| formula | system | method | remark | E$_{seg}$ at the most favorable segregation site, relative to a substitutional site in bulk Mo (negative if bound) [eV] |
|---|---|---|---|---|
| Hf at the Σ19 (116)[1$\bar{1}$0] STGB in bcc Mo | one impurity atom per 0.61 nm² | DFT (r2SCAN) | this method missed its lab check | -1.11 |